compound & symmetry & system & functional & average nearest-neighbor distance [angstrom] & shortest Ni–X distance (X in the first shell) [angstrom] & maximum distance from Ni to its first-shell neighbors [angstrom] \\
\hline
MnNi$_2$ & P2$_1$/m & +3% strain along the [100] axis, no transverse cell relaxation & GGA-PBEsol & 2.466 & 2.450 & 2.555 \\